First-principles data

rev-vdW-DF2 gives the band of the Si-O stretch of OH bonded to Si (mixed with the bend of OH bonded to Si; motion of the slab's own bonds; 5 modes per cell) at the reacting site before the step O-H* + Ru(EtCp)(dmpd) → O-Ru(dmpd)* + EtCpH (dmpd = 2,4-dimethylpentadienyl) on (101) surface of α-cristobalite SiO2 with 4.9 Q³ silanols/nm² (in-plane cell area of 1.6 nm²) (remark: not checked against measurements) a per-cell infrared absorption intensity for light polarized normal to the surface of 320 km/mol.
PBEsol gives the band of the antisymmetric deformation of CH3 bonded to three Mo (mixed with the umbrella of CH3 bonded to three Mo; the lower in wavenumber of 2 such; one mode per cell) at the reacting site after the step GaMe3 → GaMe2* + Me* on bare Mo(110) (1.1 nm² cell) (remark: not checked against measurements; the product may have lower forms) a per-cell infrared absorption intensity for light polarized normal to the surface of 5.1 km/mol.
r2SCAN+rVV10 gives the band of the bend of OH bonded to Ti (mixed with the Ti-O stretch of OH bonded to Ti; the 2nd highest in wavenumber of 4 such; 2 modes per cell) on hydroxylated anatase TiO2(001), with 4.7 terminal OH per nm² (1.3 nm² cell) (remark: not checked against measurements; the real surface's full reconstruction is left out) a per-cell infrared absorption intensity for light polarized normal to the surface of 21 km/mol.
rev-vdW-DF2 gives the band of the bend of OH bonded to two Hf (the 4th highest in wavenumber of 5 such; one mode per cell) at the reacting site before the step O-H* + MoO2Cl2 → O-MoO2Cl* + HCl on OH-terminated amorphous HfO2 (6.7 OH nm⁻²) (in-plane cell area of 1.2 nm²) (remark: not checked against measurements; one small patch, and a learned potential made the glass) a per-cell infrared absorption intensity for light polarized normal to the surface of 15 km/mol.
r2SCAN+rVV10 predicts that the band of the symmetric Hf-O stretch of O bonded to Hf and Zr (mixed with the Zr-O stretch of O bonded to Hf and Zr; antisymmetric Zr-O stretch of O bonded to Hf and three Zr; one mode per cell) at the reacting site after the step O-H* + O-HfCl3* → (O)2HfCl2* + HCl (earlier: HfCl4 binds at O-H and loses Cl as HCl) on ZrO2(-111) (monoclinic, hydroxylated, 4.5 bridging OH/nm²) (in-plane cell area of 1.3 nm²) (remark: not checked against measurements; the product may have lower forms) has a per-cell infrared absorption intensity for light polarized normal to the surface of 5.5 km/mol.
r2SCAN+rVV10 predicts that the band of the wag of BH2 bonded to Ge (one mode per cell) at the reacting site after the step BH3(g) → BH2* + H* (at neighbouring atoms of two dimers in one row (bare Si and bare Ge)) on clean Si(001)-2×1 (2.4 nm² cell) (remark: not checked against measurements; the product may have lower forms) has a per-cell infrared absorption intensity for light polarized normal to the surface of 4.7 km/mol.
rev-vdW-DF2 gives the band of the Zr-Cl stretch of Cl bonded to Zr (one mode per cell) at the reacting site after the step O-ZrCl3* + H2O → O-ZrCl2(OH)* + HCl (earlier: ZrCl4 binds at O-H and loses Cl as HCl) on OH-terminated amorphous InGaZnO4 (6.9 OH nm⁻²) (in-plane cell area of 1.2 nm²) (remark: not checked against measurements; one small patch, and a learned potential made the glass; other bonds also changed, which the equation doesn't show; the product may have lower forms) a per-cell infrared absorption intensity for light polarized normal to the surface of 16 km/mol.
rev-vdW-DF2 predicts that the band of the rock of CH3 bonded to C (mixed with the wag of CH2 bonded to C and Zn; the 2nd highest in wavenumber of 4 such; one mode per cell) at the reacting site after the step ZnEt2 → ZnEt* + Et* on clean Ru(0001) (in-plane cell area of 1.0 nm²) (remark: not checked against measurements; the product may have lower forms) has a per-cell infrared absorption intensity for light polarized normal to the surface of 44 km/mol.
PBEsol gives the band of the symmetric C-H stretch of CH2 bonded to C and Ir (one mode per cell) at the reacting site after the step ZnEt* → Zn* + Et* (earlier: ZnEt2 dissociates at its bond to Et) on clean Ir(111) (in-plane cell area of 1.0 nm²) (remark: not checked against measurements; the product may have lower forms) a per-cell infrared absorption intensity for light polarized normal to the surface of 0.9 km/mol.
r2SCAN+rVV10 gives the band of the antisymmetric C-H stretch of CH3 bonded to N (the higher in wavenumber of 2 such; 5 modes per cell) at the reacting site after the step O-H* + Hf(NMe2)4 → O-Hf(NMe2)3* + HNMe2 on OH/H-terminated AlN(10-10) (one OH on each surface Al, one H on each surface N) (in-plane cell area of 0.9 nm²) (remark: not checked against measurements; noisy force constants; the product may have lower forms) a per-cell infrared absorption intensity for light polarized normal to the surface of 22 km/mol.
r2SCAN+rVV10 gives the band of the rock of CH3 bonded to N (the highest in wavenumber of 3 such; 3 modes per cell) at the reacting site after the step N-H* + Hf(NMe2)4 → N-Hf(NMe2)3* + HNMe2 on β-Si3N4(10-10) with 4.5 NH2/nm² and 4.5 NH/nm² (in-plane cell area of 1.3 nm²) (remark: not checked against measurements; the product may have lower forms) a per-cell infrared absorption intensity for light polarized normal to the surface of 22 km/mol.
PBEsol predicts that the band of the O-H stretch of hydrogen-bonded OH bonded to two Al (2 modes per cell) at the reacting site before the step O-H* + HfBr4 → O-HfBr3* + HBr on hydroxylated α-Al2O3(0001) surface with 15.3 bridging OH groups per nm² (in-plane cell area of 1.4 nm²) (remark: not checked against measurements) has a per-cell infrared absorption intensity for light polarized normal to the surface of 0.4 km/mol.